Simulation summary

C1 Ti1 V2 (#63), (021) surface
functional: r²SCAN
E_vac − EF: 4.2 eV

C2 Ni1 Sc1 (#129), (110) surface, no spin
functional: r²SCAN
E_vac − EF: 3.6 eV

Mo3 Si4 (#139), (110) surface
functional: r²SCAN
E_vac − EF: 4.3 eV

Bi3 La1 Ti1 (#57), (010) surface
functional: r²SCAN+rVV10
E_vac − EF: 4.1 eV

Fe3 Mn2 (#15), (201̄) surface
functional: r²SCAN
E_vac − EF: 4.5 eV

C1 Hf3 S3 (#214), (310) surface
functional: r²SCAN
E_vac − EF: 4.3 eV

Pd6Al (R-3m), (0001) surface
functional: r²SCAN
E_vac − EF: 4.8 eV

NbPt (Pmma), (011) surface
functional: r²SCAN
E_vac − EF: 4.5 eV

Ge4 Y3 (#63), (114) surface
functional: r²SCAN
E_vac − EF: 3.6 eV

YSc2Mg2 (Cmcm), (041) surface
functional: GGA-PBEsol
E_vac − EF: 3.2 eV

Cu1 Pt3 Y2 (#194), (101̄2) surface
functional: r²SCAN
E_vac − EF: 3.1 eV

B20 cobalt monosilicide, (201) surface, no spin
functional: GGA-PBEsol
E_vac − EF: 4.9 eV
measured: CoSi (P213): work function 4.87 eV (polycrystal)

Cu3 Mg2 Os1 (#166), (112̄3) surface
functional: r²SCAN
E_vac − EF: 4.1 eV

YPd4Si2 (Pnma), (101) surface
functional: r²SCAN
E_vac − EF: 4.2 eV

Cu3Au4 (I4/mmm), (107) surface
functional: r²SCAN
E_vac − EF: 5.0 eV

Na1 Pb4 Se5 (#71), (011) surface
functional: r²SCAN+rVV10
E_vac − EF: 4.5 eV

Sb3 Ti5 (#62), (011) surface
functional: r²SCAN+rVV10
E_vac − EF: 4.2 eV

Cu3Au-type ScIr₃, (111) surface
functional: r²SCAN
E_vac − EF: 4.5 eV

Sb1 Sc4 Te3 (#139), (100) surface
functional: r²SCAN+rVV10
E_vac − EF: 3.3 eV

Ca2 Pd2 Sb1 (#43), (120) surface
functional: r²SCAN
E_vac − EF: 3.8 eV

C1 Cr1 Ge1 V1 (#164), (011̄2) surface
functional: r²SCAN
E_vac − EF: 4.2 eV

Ba2 Ge3 Pd1 (#69), (110) surface
functional: GGA-PBEsol
E_vac − EF: 3.1 eV

Ge1 Zr3 (#86), (210) surface
functional: r²SCAN
E_vac − EF: 3.7 eV

Ag2 Bi2 Sr1 (#129), (111) surface
functional: r²SCAN+rVV10
E_vac − EF: 4.1 eV

Sc5Pd2Ga5 (Immm), (010) surface
functional: r²SCAN
E_vac − EF: 3.8 eV

Sc2OsRh (Fm-3m), (311) surface
functional: r²SCAN
E_vac − EF: 3.5 eV

Al7 La2 (#12), (201̄) surface
functional: r²SCAN
E_vac − EF: 3.8 eV

B2 C2 Y1 (#127), (001) surface
functional: r²SCAN
E_vac − EF: 3.3 eV

B1 Ni1 Ta1 (#63), (111) surface, no spin
functional: r²SCAN+rVV10
E_vac − EF: 4.7 eV

S1 Sc2 (#129), (110) surface
functional: r²SCAN+rVV10
E_vac − EF: 3.2 eV

Al1 Hf3 N1 (#63), (130) surface
functional: r²SCAN
E_vac − EF: 3.9 eV

Zr4Ti3 (P63/m), (21-30) surface
functional: r²SCAN
E_vac − EF: 3.3 eV